DFT results

formula & system & functional & remark & result \\
\hline
a-InGaZnO4 at a low density of 5.24 g/cm³ & O atom (bonded to 1 In, 1 Ga and 1 Zn; 2.85 Å from the defect) at interstitial H (charge +1; as a hydroxyl; nearest metals Zn at 2.6 Å, In at 2.6 Å, In at 2.7 Å, Zn at 2.9 Å and Zn at 3.1 Å) & LAK on r²SCAN geometries & such values missed their lab check; a learned potential made the glass & C_Q(¹⁷O) 4.54 MHz \\
a-In–Ga–Zn–O with cation ratio In:Ga:Zn = 3:1:2 & O atom (bonded to 2 In, 1 Ga and 1 Zn at 1.82 to 2.50 Å), defect-free quenched configuration #7 & HSE06 on r²SCAN geometries & such values missed their lab check; a learned potential made the glass & C_Q(¹⁷O) -3.24 MHz \\
a-In–Ga–Zn–O with cation ratio In:Ga:Zn = 1:1:2 & O atom (bonded to 1 In and 3 Zn; 3.92 Å from the defect) at interstitial H (charge -1; as a hydroxyl; nearest metals Zn at 2.4 Å, Zn at 2.5 Å, Zn at 2.6 Å, In at 2.8 Å and Zn at 3.1 Å) & DFT (r2SCAN) & such values missed their lab check; a learned potential made the glass; it may ionize in a larger cell; metals trap two of the electrons, and in HSE06 such forms are almost never as stable as charge +1; the sign means little, as η is near 1 & C_Q(¹⁷O) 2.73 MHz; electric-field-gradient (EFG) asymmetry η 0.94 \\
amorphous In-Ga-Zn oxide (In:Ga:Zn = 5:1:6) & O atom (bonded to 2 In and 2 Zn at 1.92 to 2.29 Å), defect-free, quenched sample 3 & r²SCAN with semicore states & such values missed their lab check; a learned potential made the glass & C_Q(¹⁷O) -1.67 MHz \\
a-In–Ga–Zn–O with cation ratio In:Ga:Zn = 2:1:1 & O atom (bonded to 3 In and 1 Zn; 2.73 Å from the defect) at interstitial H (charge -1; as a hydroxyl; nearest metals In at 2.5 Å, Zn at 2.5 Å, In at 2.6 Å, In at 2.6 Å and Zn at 2.7 Å) & DFT (r2SCAN) & such values missed their lab check; a learned potential made the glass; metals trap two of the electrons, and in HSE06 such forms are almost never as stable as charge +1 & C_Q(¹⁷O) 2.36 MHz; electric-field-gradient (EFG) asymmetry η 0.54 \\
amorphous In-Ga-O with In:Ga = 1:1 & O atom (bonded to 2 In and 2 Ga; 3.72 Å from the defect) at interstitial H (charge -1; as a hydroxyl; nearest metals Ga at 2.3 Å, In at 2.5 Å, In at 2.7 Å, In at 2.7 Å and In at 2.9 Å) & DFT (r2SCAN) & such values missed their lab check; a learned potential made the glass; metals trap two of the electrons, and in HSE06 such forms are almost never as stable as charge +1 & C_Q(¹⁷O) 2.34 MHz; electric-field-gradient (EFG) asymmetry η 0.56 \\
amorphous Ga2O3 & O atom (bonded to 3 Ga; 3.34 Å from the defect) at interstitial H (charge +1; as a hydroxyl; nearest metals Ga at 2.4 Å, Ga at 2.4 Å, Ga at 2.7 Å, Ga at 2.7 Å and Ga at 2.7 Å) & HSE06 on r²SCAN geometries & such values missed their lab check; a learned potential made the glass & C_Q(¹⁷O) 4.70 MHz \\
a-In–Ga–Zn–O with cation ratio In:Ga:Zn = 3:2:1 & O atom (bonded to 3 In; to 3 In and 1 Zn without the defect; 2.42 Å from the defect) at an O vacancy (charge +2; the missing O was bonded to 4 In; nearest metals In at 2.4 Å, In at 2.6 Å, In at 2.6 Å, In at 2.7 Å and Ga at 3.8 Å) & DFT (r2SCAN) & such values missed their lab check; a learned potential made the glass & C_Q(¹⁷O) 5.32 MHz; electric-field-gradient (EFG) asymmetry η 0.52 \\
a-In–Ga–Zn–O with cation ratio In:Ga:Zn = 1:3:2 & O atom (bonded to 3 In and 1 Zn; 3.20 Å from the defect) at an O vacancy (charge 0; the missing O was bonded to 1 In and 2 Ga; nearest metals Ga at 1.5 Å, Ga at 1.6 Å, In at 2.7 Å, Zn at 3.3 Å and In at 3.5 Å) & DFT (r2SCAN) & such values missed their lab check; a learned potential made the glass & C_Q(¹⁷O) -2.83 MHz; electric-field-gradient (EFG) asymmetry η 0.54 \\
amorphous In-Ga-Zn oxide (In:Ga:Zn = 2:2:1) & O atom (bonded to 1 In, 1 Ga and 1 Zn; 3.48 Å from the defect) at interstitial H (charge -1; as a hydroxyl; nearest metals Zn at 2.5 Å, Ga at 2.5 Å, In at 2.8 Å, Zn at 2.8 Å and In at 3.0 Å) & HSE06 on r²SCAN geometries & such values missed their lab check; a learned potential made the glass; metals trap two of the electrons, and in HSE06 such forms are almost never as stable as charge +1 & C_Q(¹⁷O) 5.52 MHz \\
a-In–Ga–Zn–O with cation ratio In:Ga:Zn = 2:1:2 & O atom (bonded to 3 In; 2.78 Å from the defect) at interstitial H (charge -1; as a hydroxyl; nearest metals Zn at 2.4 Å, Ga at 2.5 Å, Ga at 2.6 Å, In at 2.8 Å and Ga at 2.8 Å) & LAK on r²SCAN geometries & such values missed their lab check; a learned potential made the glass; the structure isn't a minimum in HSE06; it may ionize in a larger cell; metals trap two of the electrons, and in HSE06 such forms are almost never as stable as charge +1; includes a lasting rearrangement of the glass & C_Q(¹⁷O) 4.91 MHz \\
amorphous Ga-Zn-O with Ga:Zn = 1:5 & O atom (bonded to 1 Ga and 3 Zn; 2.72 Å from the defect) at an O vacancy holding one H (charge -1; as H on metal; the missing O was bonded to 2 Ga and 1 Zn; nearest metals Ga at 1.7 Å, Zn at 1.8 Å, Ga at 2.5 Å, Zn at 3.1 Å and Zn at 3.3 Å) & HSE06 on r²SCAN geometries & such values missed their lab check; a learned potential made the glass; metals trap two of the electrons, and in HSE06 such forms are almost never as stable as charge +1; the sign means little, as η is near 1 & C_Q(¹⁷O) -2.43 MHz \\